[transition-state theory on PBEsol with r²SCAN+rVV10's prefactor] a single Na adatom on Si(111), with one H on each top Si atom (remark: the same calculation in r2SCAN+rVV10 missed its lab check on barriers; only a scale, as the barrier is under 3 kT): single-path hopping rate in the most favourable direction at 400 °C = 1.5e+11 s⁻¹
[transition-state theory on RPBE with r²SCAN+rVV10's prefactor] single Zr atom adsorbed on Cu(111) (remark: the same calculation in r2SCAN+rVV10 missed its lab check on barriers; functionals disagree on its spin; only a scale, as the barrier is under 3 kT): single-path hopping rate in the most favourable direction at 25 °C = 5.7e+11 s⁻¹, single-path hopping rate in the most favourable direction at 100 °C = 6.9e+11 s⁻¹, single-path hopping rate in the most favourable direction at 250 °C = 8.5e+11 s⁻¹, single-path hopping rate in the most favourable direction at 400 °C = 9.6e+11 s⁻¹